Simulation summary

When gaseous Se(NEtMe)2⁺ (doublet, cation of: bis(ethylmethylamido)selenium) is calculated with ωB97X-D3(BJ) (remark: the ion is at best metastable), the zero-point energy E_ZP is 6.085 eV. When gaseous Co(CO)2(NO)(NMe3)⁺ (doublet, cation of: dicarbonyl(nitrosyl)(trimethylamine)cobalt) is calculated with ωB97X-D3(BJ), the zero-point energy E_ZP is 3.976 eV.